DFT results

Calculations on PtCu3 [Pm-3m] (+1.5% biaxial strain in the (111) plane) with PBE yield a frequency of the lowest Γ-point optical mode (negative values denote imaginary frequencies) of 124.8 cm^-1.

Calculations on NbMo3 [P4/mmm] with PET-MAD-S 1.6 (machine-learned potential) yield a frequency of the lowest Γ-point optical mode (negative values denote imaginary frequencies) of 135.1 cm^-1.

With r²SCAN, we obtain for AlB2-type titanium diboride ((0001) in-plane biaxial strain of +2%, no out-of-plane cell relaxation) a frequency of the lowest Γ-point optical mode (negative values denote imaginary frequencies) of 491.4 cm^-1, a phonon resistivity ρ_ph perpendicular to c at T = 300 K of 7.855 uOhm cm, a phonon resistivity ρ_ph parallel to c at T = 300 K of 9.356 uOhm cm, a λ_ep of 0.124 and an electronic MFP λ_e (T = 300 K) of 34.43 nm. In experiments on unstrained TiB2 (P6/mmm), the resistivity is 6.7 μΩ cm (single crystal, 298 K, 16.5 and 90 deg from growth axis) and the resistivity is 6.5 μΩ cm (single crystal, along c, 293 K).

With PET-OMat-S (machine-learned potential), we obtain for AuCu3-type YIn3 ((001) in-plane biaxial strain of +0.5%) a frequency of the lowest Γ-point optical mode (negative values denote imaginary frequencies) of 84.81 cm^-1.